Q: What does r²SCAN+rVV10 give for clinoenstatite (magnesium metasilicate) in P2₁/c?
A: The mean electron effective mass is 0.43 electron masses.

Task: estimate the HSEsol result for Fe₂O₆SrZr in R32.
Answer: computed smallest direct gap 3.647 eV and largest spin moment on one atom 4.100 μB